Computed values

According to r²SCAN with a full core hole, an O atom (neighbours Ga at 1.84 Å (which has 4 O), Ga at 1.86 Å (4 O), In at 2.16 Å (5 O); 3.61 Å from the defect) at an O vacancy (charge +2; the missing O was bonded to 1 In and 2 Ga; nearest metals Ga at 1.8 Å, In at 1.9 Å, Ga at 2.9 Å, Ga at 3.2 Å and In at 3.7 Å) in a-InGaO (In:Ga = 1:1) (remark: such values missed their lab check; a learned potential made the glass) has an O K-edge XANES onset shift (same atom, with defect minus without) of 0.63 eV and an O K-edge XAS centroid shift vs. the same atom in the defect-free structure of -0.10 eV. According to PBEsol on HSE06 geometries, La on Hf's site next to interstitial Li in monoclinic HfO2 (P21/c) (charge +1, spin 1/2, about C1 symmetry, nucleus: La with 7 O at 2.23 to 2.47 Å, part of the defect, 4.44 Å from the atom with the most spin) (remark: the isotropic part lacks core polarization) has a ¹³⁹La Fermi contact hyperfine coupling of 53.4 MHz and an axial component T of the ¹³⁹La A-tensor (A∥ = a_iso + 2T) of 26.7 MHz. At the optB88-vdW//rev-vdW-DF2 level, the reaction Ni(CO)4* → Ni(CO)3* + CO* on Ni-terminated δ-Ni2Si(100) (axes b < a < c) precovered with 7.6 H per nm² (1.05 nm² cell) (remark: the same calculation in rev-vdW-DF2 missed its lab check on clean surfaces' barriers; the barrier may be too high, as the path starts above the reactants' lowest state; the layer rearranges into a higher form than its reference, and a lower one may exist) shows an energy of the activated complex relative to the reactant in the gas phase of -1.40 eV. According to transition-state theory with Eckart tunneling on ωB97M-V//ωB97X-D3(BJ), the gas-phase reaction Sn(CH3)2Cl2 + HCl → Sn(CH3)Cl3 + CH4 (remark: this method missed its lab check on rates) has a log10 k_HPL at 100 °C (k in cm³/molecule/s) of -29.9, a log10 k_HPL at 200 °C (k in cm³/molecule/s) of -26.5, a log10 k_HPL at 300 °C (k in cm³/molecule/s) of -24.1 and a log10 k_HPL at 400 °C (k in cm³/molecule/s) of -22.4. According to r²SCAN, Fe on Ge's site in rutile GeO2 (P42/mnm) (net spin 3 μB at charge +1 and 2 μB at charge 0) (remark: one charge would lose its carrier to a band; from an extrapolated curve; such values missed their lab check) has a Franck–Condon shift d_FC in charge state +1, from the geometry of charge state 0 of 0.58 eV and an electron–phonon coupling strength (Huang–Rhys factor) in charge state +1, from the geometry of charge state 0 of 8.7. At the HSE06 on r²SCAN geometries level, an O atom (bonded to 3 Ga; 2.87 Å from the defect) at interstitial H (charge -1; as a hydroxyl; nearest metals Ga at 2.4 Å, Ga at 2.5 Å, Ga at 2.7 Å, Ga at 2.7 Å and Ga at 2.8 Å) in amorphous Ga2O3 (remark: such values missed their lab check; a learned potential made the glass; metals trap two of the electrons) shows a NQCC C_Q for ¹⁷O of 4.07 MHz. According to transition-state theory with Eckart tunneling on ωB97M-V//ωB97X-D3(BJ), the gas-phase ligand exchange SiF4 + SiH2Cl2 → SiHF3 + SiHCl2F (remark: not checked against measurements) has a log10 k_HPL at 100 °C (k in cm³/molecule/s) of -37.9, a log10 k_HPL at 200 °C (k in cm³/molecule/s) of -32.9, a log10 k_HPL at 300 °C (k in cm³/molecule/s) of -29.6 and a log10 k_HPL at 400 °C (k in cm³/molecule/s) of -27.2. According to DD-PBE0 on HSE06 geometries, the chlorine-aluminum pair (ClC–AlSi) in 4H-silicon carbide (4H polytype, charge -1, spin 1/2, on the hexagonal site of C and the quasi-cubic site of Si, about C1 symmetry, nucleus: Cl with 2 Si at 2.17 to 2.47 Å and 1 Al at 2.25 Å, part of the defect, 2.47 Å from the atom with the most spin) (remark: the isotropic part lacks core polarization) has a ³⁵Cl isotropic hyperfine coupling constant of 39.9 MHz and an A_aniso(³⁵Cl) (A∥ = A_iso + 2A_aniso) of 2.25 MHz. At the r²SCAN level, a Ga atom (bonded to 4 O; 3.52 Å from the defect) at an O vacancy (charge 0; the missing O was bonded to 1 In and 3 Ga; nearest metals Ga at 1.4 Å, In at 2.0 Å, Ga at 2.3 Å, Ga at 2.6 Å and Ga at 3.5 Å) in amorphous In-Ga-Zn oxide (In:Ga:Zn = 1:2:1) (remark: such values missed their lab check; a learned potential made the glass) shows a NQCC C_Q for Ga-71 of 10.3 MHz and a η_Q of 0.19. At the HSE level, interstitial N in Ga7AlAs8 (F-43m) (an ordered alloy) (remark: a lower state may be missing; spin-orbit coupling matters here, and is left out; this method missed its lab check) shows an acceptor ionization energy (0/−1) of 1.07 eV and a (0/−1) acceptor level below the conduction band of 0.41 eV. At the G0W0@ωB97X-D3(BJ)//ωB97X-D3(BJ) level, gaseous Ge(SiMe3)Cl3 (name: trichloro(trimethylsilyl)germane) (remark: not checked against measurements) shows a vertical ionization energy from occupied level 12 (counted from the HOMO, degenerate levels as one) of 22.7 eV, a vertical ionization energy from occupied level 13 (counted from the HOMO, degenerate levels as one) of 23.7 eV, a vertical ionization energy from occupied level 14 (counted from the HOMO, degenerate levels as one) of 24.5 eV and a vertical ionization energy from occupied level 15 (counted from the HOMO, degenerate levels as one) of 25.7 eV. At the r²SCAN level, an O atom (bonded to 3 In and 1 Zn; 2.97 Å from the defect) at an O vacancy (charge 0; the missing O was bonded to 2 In, 1 Ga and 1 Zn; nearest metals Ga at 1.5 Å, In at 2.1 Å, In at 2.6 Å, Zn at 2.9 Å and Zn at 3.0 Å) in amorphous mixed oxide of indium, gallium and zinc in the atomic proportions 3:2:1 (remark: such values missed their lab check; a learned potential made the glass) shows a NQCC C_Q for ¹⁷O of -3.70 MHz and a η_Q of 0.65. At the r²SCAN+rVV10 level, Hf0.75Zr0.25O2 in the tetragonal P42/nmc structure with Ca replacing 3.12% of the cations, charge-balanced by vacancies on 1.56% of the O sites (stress-free, one quasi-random Hf23Zr8CaO63 cell) (remark: not checked against measurements) shows a Hill bulk modulus, B_H of 182 GPa and a Hill-averaged shear modulus of 62 GPa. According to DD-RSH-CAM, boron at the aluminum position (BAl) in rhombohedral LAO (remark: the carriers may be the host's own; a charge may not be stable; a further charge may be stable) has a highest stable charge state of 4 e. At the r²SCAN on HSE06 geometries level, lead at the zinc position (PbZn) in zinc oxide (charge +1, spin 1/2, about C3v symmetry) shows an integrated spin density summed over all O sites of 0.76 electrons, an integrated spin density summed over all Pb sites of 0.20 electrons and an integrated spin density summed over all Zn sites of 0.04 electrons. At the rev-vdW-DF2 level, the reaction MoCp2Cl2* → MoCp2Cl* + Cl* on Mo(110) precovered with 9.1 NH per nm² (1.75 nm² cell) (remark: the layer has a lower arrangement that the search missed; the layer rearranges into a higher form than its reference, and a lower one may exist) shows a d(Mo–Cl) at the transition state for the bond being cleaved of 2.66 angstrom, an abs(ν_imag) at the TS, rigid slab of 253 1/cm, a net Bader charge on the adsorbate in the activated complex of -0.81 e and a zero-point energy correction to the forward activation energy of 0.00 eV. At the RPBE//rev-vdW-DF2 level, a CN adlayer on Al-terminated D0₂₃ ZrAl3(110) (1.47 nm² cell) (remark: not checked against measurements; the surface itself rearranges) shows an E_f/adsorbate (mean) at 4.1 per nm², gas references CH4, NH3 and H2 of 2.63 eV, an E_f/adsorbate (mean) at 6.8 per nm², gas references CH4, NH3 and H2 of 2.79 eV and an E_f/adsorbate (mean) at 8.2 per nm², gas references CH4, NH3 and H2 of 2.81 eV. According to binary-encounter-Bethe (BEB) theory on Hartree-Fock orbitals with an ωB97M-V threshold, gaseous BCl(NEt2) (name: chloro(diethylamido)boron) (remark: this method missed its lab check) has a maximum total EI cross section of 17.3 Å². According to r²SCAN on HSE06 geometries, sodium at the aluminum position (NaAl) in aluminum nitride (charge +2, spin 1, about C3v symmetry, nucleus: Al with 4 N at 1.89 Å, 6.08 Å from the atom with the most spin) (remark: the ground state is unsure; may be spin-contaminated; the isotropic part lacks core polarization) has an a_iso(²⁷Al) of -5.12 MHz and a b(²⁷Al) = (A_∥ − A_iso)/2 of -0.13 MHz. At the DD-r²SCAN level, the nickel-nitrogen pair (Ni(i)–N(Si)) in silicon (net spin 1 μB at charge 0 and 0 μB at charge -1) (remark: such values missed their lab check) shows a Franck–Condon shift d_FC in charge state 0, from the geometry of charge state -1 of 0.12 eV, an electron–phonon coupling strength (Huang–Rhys factor) in charge state 0, from the geometry of charge state -1 of 6.2, an effective phonon energy ħΩ in charge state 0, along the 0/-1 configuration coordinate of 20 meV, a Franck–Condon shift d_FC in charge state -1, from the geometry of charge state 0 of 0.13 eV, an electron–phonon coupling strength (Huang–Rhys factor) in charge state -1, from the geometry of charge state 0 of 6.6 and an effective phonon energy ħΩ in charge state -1, along the 0/-1 configuration coordinate of 20 meV. According to HSE, interstitial Fe in HfZrO4 (P21) (an ordered alloy, with the pure elements as reservoirs) (remark: a lower state may be missing; a hybrid suits this metal reservoir poorly; not checked against measurements) has a ΔE_f(q = 0) with the Fermi energy at the VBM of 4.45 eV, a ΔE_f(q = -1) with the Fermi energy at the VBM of 9.13 eV and a ΔE_f(q = -2) with the Fermi energy at the VBM of 14.41 eV. According to GGA-PBEsol, the open step along [11-2] on the (111) surface of CoSi2 (fluorite structure, unreconstructed, terrace ending in a whole Si-Co-Si layer, one layer high, from the vicinal (597) surface with terraces 13.2 Å wide, third lowest-energy edge termination in PBEsol at midway chemical potentials, whose least coordinated atom is Co with 4 neighbours, with 1 fewer Si atom per period than the crystal and its terraces would have, mean over the Si atoms with 9 neighbours within 2.76 Å) has a displacement u_⊥ from the bulk lattice site (normal to the vicinal plane, positive outwards) of -0.07 angstrom and a mean signed deviation of bond lengths from their bulk values of -1.2 %. At the rev-vdW-DF2 level, the reaction Ni(tmeda)(C2H5)Cl* → Ni(tmeda)(C2H4)Cl* + H* on Ni(111) (tmeda: tetramethylethylenediamine) shows a d(C–H) at the transition state for the bond being cleaved of 1.50 angstrom, an abs(ν_imag) at the TS, rigid slab of 865 1/cm, a net Bader charge on the adsorbate in the activated complex of -0.33 e and a zero-point energy correction to the forward activation energy of -0.16 eV. According to RPBE//rev-vdW-DF2, the reaction CH3CH2CH2CH* → CH3CH2CH2C* + H* on Ir(100) has an E_TS − E_IS, with the adsorbed reactant as initial state of 0.29 eV. According to r²SCAN, cobalt at the boron position (CoB) in boron nitride (F-43m, No. 216) (net spin 2 μB at charge 0 and 3 μB at charge -1) (remark: such energies were too low in their lab check) has a vertical emission energy for radiative capture of an electron by the defect in charge state 0 of 2.56 eV, a vertical photoionization energy for electron emission from charge state -1 of 3.50 eV, a vertical emission energy for radiative hole capture at charge state -1 of 1.49 eV and a vertical photoionization energy for hole emission from charge state 0 of 2.44 eV. According to HSE, nitrogen substituting for oxygen near the interface of amorphous Al2O3 on amorphous InGaZn4O7 (6.4 Å into the amorphous InGaZn4O7 from interface 1, at a site bonded to 1 Ga + 1 In + 2 Zn) (remark: one site in one model; a metastable level; the glass itself may hold the carrier; includes a wider rearrangement of the stack; this method missed its lab check) has an ε(+2/-1) − E_VBM, a-InGaZn4O7 of 1.48 eV, an ε(+1/0) − E_VBM, a-InGaZn4O7 of 2.05 eV, a conduction band minimum of amorphous InGaZn4O7 minus the (+1/0) charge transition level of 0.43 eV, an ε(+1/0) − E_VBM, a-Al2O3 of 1.72 eV and a conduction band minimum of amorphous Al2O3 minus the (+1/0) charge transition level of 3.72 eV. At the ωB97M-V//r²SCAN+rVV10 level, the ligand transfer F* + Al(CH3)3 → CH3* + AlF(CH3)2, which hands CH3 to a top Zr atom (originally bonded to 6 F) on β-ZrF4(-111) (1.80 nm² cell) (remark: r2SCAN+rVV10 missed its lab check on barriers; a higher saddle may lie on the way; a lower path may exist) shows an activation energy E_a, referenced to the adsorbed state of 0.35 eV, a transition state energy with respect to the separated reactants of -0.48 eV and an E_a,rev (from the adsorbed products) of 0.72 eV. At the DD-r²SCAN + one-dimensional multiphonon theory with HSE06 coupling level, a silicon monovacancy (VSi) in zirconium silicate (I4_1/amd, No. 141) (net spin 2 μB at charge 0 and 1 μB at charge -1) (remark: the same atoms are lower as another defect; from an extrapolated curve; other routes probably dominate; such values missed their lab check badly, and real capture can be far faster) shows a direct multiphonon hole capture cross-section at 300 K, charge state -1 of 1.4e-18 cm². According to r²SCAN ΔSCF, Ga on Mg's site next to Na on Mg's site in MgO (Fm-3m) (charge 0, atom: Na with 6 O at 2.20 to 2.22 Å, part of the defect) (remark: such values missed their lab check, which had only other elements) has a Na 1s binding energy minus that of sodium substituting for magnesium in charge state -1 of 0.46 eV, an initial-state contribution to the Na 1s core-level shift relative to substitutional Na on the Mg site in charge state -1 of 0.46 eV and a final-state contribution to the Na 1s core-level shift relative to Na on the Mg site in charge state -1 of 0.00 eV. At the r²SCAN+rVV10 level, a free-standing (110)-cut membrane of rutile-structured SnO2 (P42/mnm) comprising 6 cationic layers (2×1 cell, bare, doped with 2 Al for Sn and 1 O vacancy per 43 Å² cell, dopants in the middle layers) (remark: not checked against measurements) shows a solution energy (taking up corundum and giving off rutile SnO2) of 1.138 eV per Al and a magnitude of the dopant-induced change in the vacuum potential step across the slab of 0.08 eV. According to ωB97X-D3(BJ), gaseous CoH(SiH2Cl)Cl(PF3)3 has a total dipole moment of 2.45 D. At the r²SCAN level, an In atom (bonded to 6 O at 2.09 to 2.25 Å) in a-InGaO (In:Ga = 2:1) (defect-free, quenched sample 6) (remark: such values missed their lab check, which had only other elements; a learned potential made the glass) shows an indium-115 quadrupolar coupling C_Q of -208 MHz and a η_Q of 0.63.